crystal, symmetry, case, lab value, theory, remark, E_vac − EF [eV]
Zr3RuW2Si3, -, "(010) film, about 12 Å thick ({10-10} on the underlying hexagonal axes)", -, HSE, doubtful: this k-mesh is coarse for a metal, 3.9
Fe, Fm-3m, "(111) surface, 3.9 Å film", "Fe (Im-3m): work function 4.3 eV (single crystal, (111) face)", GGA-PBEsol, doubtful, 5.2